Crystal & System & Method & Remark & Result & measured \\
\hline
VSn$_2$ on SiGe(110) & - & r2SCAN with HSE06 band edges & this method failed its lab check & barrier height Φ$_{Bn}$ 0.82 eV; barrier height Φ$_{Bp}$ 0.21 eV & - \\
Pb(100)/GaS monolayer & - & r2SCAN+rVV10 with HSE06 band edges & this method failed a lab check: a barrier's change between two contacts, against spectra & barrier height Φ$_{Bn}$ 0.454 eV; barrier height Φ$_{Bp}$ 2.82 eV & - \\
film of A15 Nb$_3$Te(110) on tetragonal Si$_3$Ge(112) [diamond structure (110)] & - & r2SCAN+rVV10 with HSE06 band edges & this method failed a lab check: a barrier's change between two metals on one substrate & barrier height Φ$_{Bn}$ 0.71 eV; barrier height Φ$_{Bp}$ 0.12 eV & - \\
interstitial chlorine segregated at the Er$_3$Si$_5$(11-21)/Si(001) interface & 1.69×10¹⁴ per cm² & hybrid DFT (HSE06) & another sort of site lies lower; a nearly equal site gives another shift; a lone dopant may differ; an idealized interface; the same calculation in r2SCAN failed its lab check & electron Schottky barrier height 0.27 eV; hole Schottky barrier height 0.88 eV & - \\
In(001)/MoSSe monolayer (Se side down) & - & r2SCAN+rVV10 with HSE06 band edges & this method failed a lab check: a barrier's change between two contacts, against spectra & barrier height Φ$_{Bn}$ 0.664 eV; barrier height Φ$_{Bp}$ 1.283 eV & - \\
film of hexagonal BaAg$_5$(11-21) on orthorhombic AlInN$_2$(010) [wurtzite (10-10)] & - & r2SCAN+rVV10 with HSE06 band edges & this method failed a lab check: a barrier's change between two metals on one substrate & barrier height Φ$_{Bn}$ 1.08 eV; barrier height Φ$_{Bp}$ 1.44 eV & - \\
film of Sn(100) on CaMoO$_4$(001) & - & r2SCAN+rVV10 with HSE06 band edges & - & barrier height Φ$_{Bn}$ 0.66 eV & - \\
WSi$_2$ on Si(110), with segregated Au & - & r2SCAN with HSE06 band edges & this method failed its lab check & barrier height Φ$_{Bn}$ 0.59 eV; barrier height Φ$_{Bp}$ 0.53 eV & - \\
ScSi on Si(110), with segregated F & - & r2SCAN with HSE06 band edges & this method failed its lab check & barrier height Φ$_{Bn}$ 0.41 eV; barrier height Φ$_{Bp}$ 0.71 eV & - \\
film of Pb(001) on Li$_2$CO$_3$(001) & - & r2SCAN+rVV10 with HSE06 band edges & - & barrier height Φ$_{Bn}$ 3.36 eV & - \\
film of Al$_3$Sc(111) on SrF$_2$(110) & - & r2SCAN+rVV10 with HSE06 band edges & - & barrier height Φ$_{Bn}$ 3.09 eV & - \\
ZrGe$_2$ on ZnTe(001) & - & r2SCAN with HSE06 band edges & this method failed a lab check: a barrier's change between two contacts on one III–V crystal; this method failed a lab check: a barrier's change between two nitrides or other such compounds on Si or Ge & barrier height Φ$_{Bn}$ 0.98 eV; barrier height Φ$_{Bp}$ 0.98 eV & - \\
MoSi2 on Si(001), with segregated Li & - & r2SCAN with HSE06 band edges & this method failed its lab check & barrier height Φ$_{Bn}$ 0.47 eV; barrier height Φ$_{Bp}$ 0.65 eV & - \\
film of pyrite-type PdSb$_2$(110) on fluorite CaF$_2$(110) & - & r2SCAN+rVV10 with HSE06 band edges & this method failed a lab check: a barrier's change between two metals on one substrate & barrier height Φ$_{Bn}$ 4.24 eV; barrier height Φ$_{Bp}$ 5.25 eV & - \\
interface between NiSi$_{0.5}$Ge$_{0.5}$(10-1) and Si$_{0.5}$Ge$_{0.5}$(111) & - & hybrid DFT (HSE06) & an idealized interface; the same calculation in r2SCAN failed its lab check & electron Schottky barrier height 0.48 eV; hole Schottky barrier height 0.44 eV & - \\
film of L12 Ni$_3$Si(100) on scheelite-type ZrGeO$_4$(001) & - & r2SCAN+rVV10 with HSE06 band edges & this method failed a lab check: a barrier's change between two metals on one substrate & barrier height Φ$_{Bn}$ 1.34 eV; barrier height Φ$_{Bp}$ 4.48 eV & - \\
film of Ir(111) on InTaO$_4$(−111) & - & r2SCAN+rVV10 with HSE06 band edges & - & barrier height Φ$_{Bn}$ 2.53 eV & - \\
film of fcc Al(100) on tetragonal CdZnTe$_2$(001) [zincblende (100)] & - & r2SCAN+rVV10 with HSE06 band edges & this method failed a lab check: a barrier's change between two metals on one substrate & barrier height Φ$_{Bn}$ 0.83 eV; barrier height Φ$_{Bp}$ 0.70 eV & - \\
film of body-centered tetragonal In(101) on tetragonal PbTiO$_3$(100) & - & r2SCAN+rVV10 with HSE06 band edges & this method failed a lab check: a barrier's change between two metals on one substrate & barrier height Φ$_{Bn}$ 0.41 eV; barrier height Φ$_{Bp}$ 2.44 eV & - \\
P6422 TaSi2(0001) on R-3 MgPSe3(0001) & - & r2SCAN+rVV10 with HSE06 band edges & this method failed a lab check: a barrier's change between two metals on one substrate & barrier height Φ$_{Bn}$ 0.91 eV; barrier height Φ$_{Bp}$ 2.09 eV & - \\
TiRe on GaN(0001) & - & r2SCAN with HSE06 band edges & this method failed its lab check & barrier height Φ$_{Bn}$ 0.38 eV; barrier height Φ$_{Bp}$ 2.78 eV & - \\
Fe on GaN(0001) & - & r2SCAN with HSE06 band edges & this method failed its lab check & barrier height Φ$_{Bn}$ 0.95 eV; barrier height Φ$_{Bp}$ 2.20 eV & Fe on GaN: Schottky barrier for electrons = 0.85 eV (n-type, chemically cleaned, air-exposed, I-V) \\
VPd2 on diamond(110) & - & r2SCAN with HSE06 band edges & this method failed its lab check & barrier height Φ$_{Bn}$ 4.01 eV; barrier height Φ$_{Bp}$ 1.29 eV & - \\
film of hexagonal Ti$_2$AlC(0001) on monoclinic AlGa$_3$N$_4$(010) [wurtzite (11-20)] & - & r2SCAN+rVV10 with HSE06 band edges & this method failed a lab check: a barrier's change between two metals on one substrate & barrier height Φ$_{Bn}$ 1.04 eV; barrier height Φ$_{Bp}$ 2.69 eV & - \\